CoInPtZr in #216
functional: HSE06
calculated band gap: 0.00 eV

GeMoO₄ in #109
functional: r²SCAN+U
electrons per atom (filled shells, O 2p): 5.0
band centre from the valence band top (filled shells, O 2p): -4.40 eV

Mo2RhB2 in Immm
functional: r2SCAN
field gradient Vzz (Mo): -2.36 ×10²¹ V/m²
field gradient's asymmetry (Mo): 0.43
quadrupole coupling size (Mo): 1.26 MHz
highest NQR line (Mo): 0.364 MHz
field gradient Vzz (Rh): -0.54 ×10²¹ V/m²
field gradient's asymmetry (Rh): 0.53

F₁₀Pb₄Sn in #166
functional: r2SCAN
hole mass (in the ab plane): 2.4 m_e

AuMn₂NNi in #123
functional: r2SCAN
states at the Fermi level per eV per atom of its element (Mn 3d): 0.37
states at the Fermi level per eV per atom of its element (Ni 3d): 0.61
states at the Fermi level per eV per atom of its element (Au 5d): 0.079
states at the Fermi level per eV per atom of its element (N 2p): 0.12

CuLuSe₃Sr in #63
functional: r2SCAN
energy of formation: -1.75 eV per atom

MoTaTi in #12
functional: r2SCAN
width of hyperbolic range: 0.00 eV
mean interband ε2 from 800 to 2500 nm: 58

C9H11NO3S in P-1
functional: r2SCAN
r2SCAN gap without the coupling: 2.10 eV

Ag₂MgSSe₃Si in #8
functional: r2SCAN
bulk modulus: 56 GPa

FeRh₄Sc₃ in #123
functional: r2SCAN
energy of formation: -0.83 eV per atom

AsCuPtSe₂ in #36
functional: r2SCAN
states at the Fermi level: 0.098 per eV per atom

Au₄La₂SnZn₃ in #115
functional: r2SCAN
elastic constant (C11): 132 GPa
elastic constant (C12): 55.6 GPa
elastic constant (C13): 91.6 GPa
elastic constant (C33): 117 GPa
elastic constant (C44): 27.0 GPa
elastic constant (C66): 17.3 GPa

As₂P₃SbY₆ in #12
functional: r2SCAN
remark: metallic, and in good metals electrons carry most of the heat
bulk over shear modulus: 1.46
longitudinal sound speed: 5.56 km/s
transverse sound speed: 3.33 km/s
mean sound speed: 3.68 km/s
Debye temperature: 377 K
minimum lattice thermal conductivity: 0.80 W/(m K)

K₂PbSb₂Sn in #156
functional: r²SCAN+rVV10
volume: 32.6 Å³ per atom

YMo2Ga2 in I4/mmm
functional: r2SCAN
unscreened plasma energy of free electrons: 4.50 eV
least unscreened plasma energy over polarisations: 3.02 eV
lowest plasmon: 16.99 eV
sunlight absorbed by an opaque piece: 42 %
daylight through a 10 nm film: 14 %
width of hyperbolic range: 0.00 eV

B₂FeRh₅Zn₂ in #127
functional: r2SCAN
energy of formation: -0.37 eV per atom